Calculated properties

According to r2SCAN, TaN [No. 187] (structure type WC, shear plane (0001), shear direction [1-100], constant hydrostatic stress 2 GPa (tensile), other σij relaxed, τ and γ taken from the hydrostatic state) has a d(Ta–N) of the most stretched bond at shear strain γ = 0% of 2.230 angstrom, a d(Ta–N) of the most stretched bond at shear strain γ = 1.4% of 2.246 angstrom, a d(Ta–N) of the most stretched bond at shear strain γ = 3.5% of 2.271 angstrom, a d(Ta–N) of the most stretched bond at shear strain γ = 7% of 2.321 angstrom, a d(Ta–N) of the most stretched bond at shear strain γ = 10.5% of 2.384 angstrom and a d(Ta–N) of the most stretched bond at shear strain γ = 12.2% of 2.429 angstrom.